First-principles data

Formula, System, Method, Minimum bond distance r_min(In–C) [Å], Maximum bond distance r_max(In–C) [Å], r(In_ads–O_surf) [Å], z coordinate relative to the highest non-hydrogen atom of the slab without adsorbate [Å]
bare monoclinic ZrO2(-111), "In atom (bonded to 3 C, and to O of the surface) of intact adsorbed InMe3, coverage 0.75 per nm²", r²SCAN+rVV10, 2.16, 2.27, 2.18, 2.0